Computed values

Compound	Space group	Case	Method	Remark	Result
Al2Se2S	Imm2	-	the study of doping limits (r2SCAN+rVV10, against HSE06's band edges)	-	p-type doping limit above the valence-band top 0.13 eV
Ag2CdGeTe4	#82	(001) slab	r2SCAN+rVV10	may be polar	surface energy 0.50 J/m²
CaCd11Zn4Se16	I-42m	-	r2SCAN+rVV10	-	formation energy -0.81 eV per atom
Bi2MnScO6	#15	-	r2SCAN+U	the magnetic order is undecided	net magnetic moment 0.00 μB per atom
BaPd3Au2	P6/mmm	(10-11) surface	r2SCAN meta-GGA	-	work function 4.20 eV
ReGaGe	#107	(110) slab	r2SCAN meta-GGA	-	surface energy 1.97 J/m²
Ni8Si2As	#12	-	r2SCAN+rVV10	-	elongation of the equilibrium shape 1; flatness of the equilibrium shape 1.047; share of the equilibrium shape on its main form of face 23 %; mean surface energy of the equilibrium shape 2.13 J/m²; formation energy of a 5 nm particle -0.163 eV per atom; sphericity of the equilibrium shape 0.95
LaGaOS2	#57	-	r2SCAN+rVV10	-	formation energy -2.20 eV per atom
Sc3Ni2Si3	#63	(001) slab, nonmagnetic calculation	r2SCAN+rVV10	-	surface energy 1.80 J/m²
orthorhombic SrIrO3	-	-	r2SCAN meta-GGA	-	elongation of the equilibrium shape 1.16; flatness of the equilibrium shape 1.063; share of the equilibrium shape on its main form of face 28 %; mean surface energy of the equilibrium shape 1.16 J/m²; formation energy of a 5 nm particle -1.683 eV per atom; sphericity of the equilibrium shape 0.95
Nb3GaN	#63	neutral nitrogen vacancy defect (Vac_N), at the N-rich extreme	r2SCANh	-	formation energy 3.03 eV
Li2SmAu3	#123	-	r2SCAN meta-GGA	-	formation energy -0.64 eV per atom